[r²SCAN+U] La3Ti3O8Se2 in P21/m: hole effective mass along b = 12 m_e